Calculated properties

one Mo atom on free-standing monolayer 1H-MoS2 with Nb in place of one Mo by rev-vdW-DF2 on r²SCAN+rVV10 geometries (remark: the same calculation in r2SCAN+rVV10 missed its lab check) -> transition-state energy relative to the isolated atom, for passage through the sheet -0.67 eV, energy change from an adatom on the pristine sheet to the transition state for crossing the sheet 1.04 eV
Mo adatom on free-standing graphene with a F-passivated six-atom pore (one ring missing), one F on each of the 6 rim atoms by r²SCAN+rVV10 (remark: this method missed its lab check; the highest hop lies on one face, not in the crossing) -> transition-state energy relative to the isolated atom, for passage through the sheet 0.32 eV, energy of the penetration transition state referenced to bulk Mo 6.31 eV, energy change from an adatom on the pristine sheet to the transition state for crossing the sheet 0.61 eV
one Fe atom on free-standing monolayer 1T-PtS2 with one S vacancy in the upper face by rev-vdW-DF2 on r²SCAN+rVV10 geometries (remark: the same calculation in r2SCAN+rVV10 missed its lab check) -> transition-state energy relative to the isolated atom, for passage through the sheet -2.26 eV, energy change from an adatom on the pristine sheet to the transition state for crossing the sheet 0.04 eV
one Pt atom on free-standing monolayer 1H-MoS2 with O in place of both S atoms of one column by HSE06+rVV10 on r²SCAN+rVV10 geometries (remark: the same calculation in r2SCAN+rVV10 missed its lab check) -> transition-state energy relative to the isolated atom, for passage through the sheet 0.65 eV, energy change from an adatom on the pristine sheet to the transition state for crossing the sheet 3.53 eV
Pb (single atom) / free-standing pristine 1L GaSe by HSE06+rVV10 on r²SCAN+rVV10 geometries (remark: the same calculation in r2SCAN+rVV10 missed its lab check; the top is a crossing of two electronic states) -> transition-state energy relative to the isolated atom, for passage through the sheet 0.87 eV
one Bi atom on free-standing monolayer 1T-SnS2 with one S vacancy in the upper face by rev-vdW-DF2 on r²SCAN+rVV10 geometries (remark: the same calculation in r2SCAN+rVV10 missed its lab check; may not be converged) -> transition-state energy relative to the isolated atom, for passage through the sheet -0.29 eV, energy change from an adatom on the pristine sheet to the transition state for crossing the sheet 1.13 eV
single Sc atom on freestanding 1H-TaS2 monolayer with one S vacancy in the top S layer by rev-vdW-DF2 (remark: the same calculation in r2SCAN+rVV10 missed its lab check) -> transition-state energy relative to the isolated atom, for passage through the sheet -2.85 eV, energy of the penetration transition state referenced to bulk Sc 1.27 eV, energy change from an adatom on the pristine sheet to the transition state for crossing the sheet 3.56 eV
one Pd atom on free-standing monolayer 1T-PtSe2 with one Pt vacancy by r²SCAN+rVV10 (remark: this method missed its lab check; may not be converged; the highest hop lies on one face, not in the crossing) -> transition-state energy relative to the isolated atom, for passage through the sheet -2.59 eV, energy of the penetration transition state referenced to bulk Pd 1.85 eV, energy change from an adatom on the pristine sheet to the transition state for crossing the sheet 0.12 eV
Mg adatom on free-standing graphene with a divacancy having 4 edge C atoms substituted by O by RPBE on r²SCAN+rVV10 geometries (remark: the same calculation in r2SCAN+rVV10 missed its lab check; the top is a crossing of two electronic states; may not be converged) -> transition-state energy relative to the isolated atom, for passage through the sheet 0.54 eV, energy change from an adatom on the pristine sheet to the transition state for crossing the sheet 0.49 eV
one W atom on free-standing monolayer h-BN with a single B vacancy whose 3 rim atoms are replaced by O by HSE06+rVV10 on r²SCAN+rVV10 geometries (remark: the same calculation in r2SCAN+rVV10 missed its lab check; the top is a crossing of two electronic states) -> transition-state energy relative to the isolated atom, for passage through the sheet 2.05 eV, energy change from an adatom on the pristine sheet to the transition state for crossing the sheet 2.37 eV
one Ni atom on free-standing monolayer 1H-MoSe2 with a vacancy of one Mo and three of its Se neighbours (cut from the upper face) by HSE06+rVV10 on r²SCAN+rVV10 geometries (remark: the same calculation in r2SCAN+rVV10 missed its lab check; the top is a crossing of two electronic states) -> transition-state energy relative to the isolated atom, for passage through the sheet -4.14 eV, energy change from an adatom on the pristine sheet to the transition state for crossing the sheet -2.17 eV
one Cr atom on suspended graphene with a tetravacancy of one C and its three nearest neighbours, mono-H-terminated at all 6 rim atoms by r²SCAN+rVV10 (remark: this method missed its lab check; a lower path may be missing; may not be converged) -> transition-state energy relative to the isolated atom, for passage through the sheet -1.03 eV, energy of the penetration transition state referenced to bulk Cr 2.71 eV, energy change from an adatom on the pristine sheet to the transition state for crossing the sheet -0.62 eV
one Nb atom on free-standing pristine monolayer GaS by HSE06+rVV10 on r²SCAN+rVV10 geometries (remark: the same calculation in r2SCAN+rVV10 missed its lab check; the top is a crossing of two electronic states; the highest hop lies on one face, not in the crossing) -> transition-state energy relative to the isolated atom, for passage through the sheet -1.32 eV
single potassium adatom on suspended monolayer HfS2 (1T polytype) without defects by rev-vdW-DF2 on r²SCAN+rVV10 geometries (remark: the same calculation in r2SCAN+rVV10 missed its lab check; may not be converged) -> transition-state energy relative to the isolated atom, for passage through the sheet 3.75 eV
individual Ti atom on a free-standing 1H-MoS2 membrane with a hole of one Mo atom and the six S atoms bonded to it by HSE06+rVV10 on r²SCAN+rVV10 geometries (remark: the same calculation in r2SCAN+rVV10 missed its lab check; the top is a crossing of two electronic states; the empty opening is metastable) -> transition-state energy relative to the isolated atom, for passage through the sheet -6.39 eV, energy change from an adatom on the pristine sheet to the transition state for crossing the sheet -4.17 eV
one Re atom on free-standing pristine monolayer InSe by HSE06+rVV10 on r²SCAN+rVV10 geometries (remark: the same calculation in r2SCAN+rVV10 missed its lab check; may not be converged; a second code binds it more weakly) -> transition-state energy relative to the isolated atom, for passage through the sheet -0.37 eV
one Ir atom on suspended graphene with a tetravacancy of one C and its three nearest neighbours, mono-H-terminated at all 6 rim atoms by r²SCAN+rVV10 (remark: this method missed its lab check) -> transition-state energy relative to the isolated atom, for passage through the sheet -1.69 eV, energy of the penetration transition state referenced to bulk Ir 5.89 eV, energy change from an adatom on the pristine sheet to the transition state for crossing the sheet -0.50 eV
one Rh atom on unsupported 1T-PtSe2 monolayer with one missing Pt atom by r²SCAN+rVV10 (remark: this method missed its lab check; may not be converged) -> transition-state energy relative to the isolated atom, for passage through the sheet -3.23 eV, energy of the penetration transition state referenced to bulk Rh 2.55 eV, energy change from an adatom on the pristine sheet to the transition state for crossing the sheet -0.30 eV
one Mo atom on free-standing monolayer 1H-WSe2 with O in place of one Se of the upper face by r²SCAN+rVV10 (remark: this method missed its lab check) -> transition-state energy relative to the isolated atom, for passage through the sheet 0.12 eV, energy of the penetration transition state referenced to bulk Mo 6.11 eV, energy change from an adatom on the pristine sheet to the transition state for crossing the sheet 0.84 eV
Zn adatom on a free-standing GaSe monolayer containing a single top-layer Se vacancy by HSE06+rVV10 on r²SCAN+rVV10 geometries (remark: the same calculation in r2SCAN+rVV10 missed its lab check; may not be converged) -> transition-state energy relative to the isolated atom, for passage through the sheet 0.97 eV, energy change from an adatom on the pristine sheet to the transition state for crossing the sheet 1.13 eV
lone hafnium atom on a free-standing one-layer 1H-MoS2 membrane with a small pore of two neighbouring missing S columns by rev-vdW-DF2 on r²SCAN+rVV10 geometries (remark: the same calculation in r2SCAN+rVV10 missed its lab check) -> transition-state energy relative to the isolated atom, for passage through the sheet -4.33 eV, energy change from an adatom on the pristine sheet to the transition state for crossing the sheet -1.72 eV
individual Ru atom on a free-standing 1H-MoSe2 membrane with a hole of one Mo atom and the six Se atoms bonded to it by RPBE on r²SCAN+rVV10 geometries (remark: the same calculation in r2SCAN+rVV10 missed its lab check; includes a lasting relaxation of the sheet; the empty opening is metastable) -> transition-state energy relative to the isolated atom, for passage through the sheet -5.63 eV, energy change from an adatom on the pristine sheet to the transition state for crossing the sheet -3.72 eV
single O atom on a freestanding h-BN monolayer with one B vacancy by HSE06-D3(BJ) on r²SCAN+rVV10 geometries (remark: r2SCAN+rVV10 missed the one such barrier measured; a lower path may be missing; partly strain, at r2SCAN+rVV10's lattice constant) -> energy of the penetration transition state with respect to the isolated atom -4.72 eV, energy relative to ½ O2 (at the transition state for passing through) -2.04 eV, energy relative to an adatom on the pristine sheet (at the transition state for passing through) -3.32 eV
one Ta atom on defect-free freestanding single-layer 1H-MoSe2 by r²SCAN+rVV10 (remark: this method missed its lab check; the top is a crossing of two electronic states; the highest hop lies on one face, not in the crossing) -> transition-state energy relative to the isolated atom, for passage through the sheet -2.12 eV, energy of the penetration transition state referenced to bulk Ta 6.18 eV
one Au atom on suspended graphene with a tetravacancy of one C and its three nearest neighbours, mono-H-terminated at all 6 rim atoms by rev-vdW-DF2 on r²SCAN+rVV10 geometries (remark: the same calculation in r2SCAN+rVV10 missed its lab check; the highest hop lies on one face, not in the crossing) -> transition-state energy relative to the isolated atom, for passage through the sheet -0.09 eV, energy change from an adatom on the pristine sheet to the transition state for crossing the sheet 0.28 eV
one Zr atom on free-standing pristine monolayer 1H-MoS2 by RPBE on r²SCAN+rVV10 geometries (remark: the same calculation in r2SCAN+rVV10 missed its lab check) -> transition-state energy relative to the isolated atom, for passage through the sheet 0.38 eV
one V atom on suspended monolayer 1H-MoS2 where the two S atoms of one column are both exchanged for O by RPBE on r²SCAN+rVV10 geometries (remark: the same calculation in r2SCAN+rVV10 missed its lab check) -> transition-state energy relative to the isolated atom, for passage through the sheet 0.54 eV, energy change from an adatom on the pristine sheet to the transition state for crossing the sheet 2.56 eV
one Ta atom on defect-free freestanding single-layer 1H-WS2 by r²SCAN+rVV10 (remark: this method missed its lab check) -> transition-state energy relative to the isolated atom, for passage through the sheet -0.40 eV, energy of the penetration transition state referenced to bulk Ta 7.90 eV
W adatom on a free-standing 1T-SnS2 monolayer with a nearest-neighbour S divacancy across the layer, one vacancy in the top and one in the bottom face by rev-vdW-DF2 on r²SCAN+rVV10 geometries (remark: the same calculation in r2SCAN+rVV10 missed its lab check) -> transition-state energy relative to the isolated atom, for passage through the sheet -5.97 eV, energy change from an adatom on the pristine sheet to the transition state for crossing the sheet 0.43 eV
one Rh atom on free-standing pristine monolayer GaS by rev-vdW-DF2 on r²SCAN+rVV10 geometries (remark: the same calculation in r2SCAN+rVV10 missed its lab check; may not be converged) -> transition-state energy relative to the isolated atom, for passage through the sheet -2.59 eV
one Pt atom on free-standing monolayer GaSe with one Se vacancy in the upper face by r²SCAN+rVV10 (remark: this method missed its lab check; the path crosses beside the opening) -> transition-state energy relative to the isolated atom, for passage through the sheet -3.71 eV, energy of the penetration transition state referenced to bulk Pt 2.40 eV
Ni adatom on freestanding h-BN (monolayer) with a four-atom pore, made by removing one N and its three neighbours, with each of the 6 rim atoms capped by a single H by RPBE on r²SCAN+rVV10 geometries (remark: the same calculation in r2SCAN+rVV10 missed its lab check) -> transition-state energy relative to the isolated atom, for passage through the sheet 0.25 eV, energy change from an adatom on the pristine sheet to the transition state for crossing the sheet 0.68 eV